Q: What does HSE06 on r2SCAN geometries give for a Ga atom (bonded to 4 O at 1.85 to 1.89 Å) in amorphous InGaZnO₄ (a-InGaZnO₄) (pristine, quenched model 7) (remark: such values missed their lab check; a learned potential made the glass; the sign means little, as η is near 1)?
A: The ⁷¹Ga C_Q is -10.1 MHz.